Calculated properties

a-SiO2 slab with 4.1 surface OH per nm², reaction O-H* + Mo(cht)(CO)3 → O-Mo(CO)3(cht·H)* (Mo(cht)(CO)3 = tricarbonyl(cycloheptatriene)molybdenum) at a full inhibitor layer of (dimethylamino)trimethylsilane (bound by SiMe3(NMe2) + H* → SiC3H9* + C2H7N; 2.8 per nm²), less one molecule per cell,, 1.45 nm² periodic slab model | rev-vdW-DF2//r2SCAN+rVV10 (remark: not checked against measurements; from a constrained structure, not a true saddle; one patch of a glass that a learned potential made; the slab has a lower form) | apparent barrier (transition state vs. separated reactants): 0.77 eV | surface reaction barrier starting from the adsorbed state: 1.46 eV | ΔETS = ETS(with inhibitor) − ETS(without inhibitor), best site on each surface: 0.72 eV
clean (110) facet of W, reaction [C5H7N2]* + Mo(CO)6 → [C5H7N2]Mo(CO)5* + CO at a full inhibitor layer of 1,3-dimethylimidazol-2-ylidene (bound by IMe → C5H7N2* + ½ H2; 3.4 per nm²), 1.48 nm² periodic slab model | rev-vdW-DF2//r2SCAN+rVV10 (remark: not checked against measurements; from a constrained structure, not a true saddle) | apparent barrier (transition state vs. separated reactants): 3.17 eV | surface reaction barrier starting from the adsorbed state: 3.62 eV
SiBCN glass (H atomic fraction 8%, model stoichiometry Si28B24N54C8H10), reaction Si-N + NH3 → Si-NH2 + H-N of one molecule with one Si-N bond, at one representative 1.74 Å Si–N bond, attacked Si coordinated by 4 N, leaving N by 1 B and 2 Si at 116° and 121° to that bond | r2SCAN+rVV10 (remark: barely checked against measurements; the glass is a bond-switching model; other bonds change too; this glass's gap and easiest reactions may be those of defects; probably about 0.2 eV too low, to judge by coupled cluster on molecules; the attacked bond doesn't fully break) | TS energy (relative to the isolated molecule and bare glass): 2.27 eV | barrier to reaction from the molecule's energetically most favourable state beside the bond: 1.90 eV
amorphous HfO2 with 6.7 OH per nm², reaction [C6H13S]* + Hf(NMe2)4 → NMe2* + [C6H13S]Hf(NMe2)3 (Hf(NMe2)4 = tetrakis(dimethylamido)hafnium) at a full inhibitor layer of hexanethiol (bound by HexSH + OH* → C6H13S* + H2O; 4.2 per nm²), less one molecule per cell,, 1.19 nm² cell | rev-vdW-DF2//r2SCAN+rVV10 (remark: not checked against measurements; from a constrained structure, not a true saddle; one patch of a glass that a learned potential made; the constraint may raise the top) | apparent barrier (transition state vs. separated reactants): 0.77 eV | surface reaction barrier starting from the adsorbed state: 1.46 eV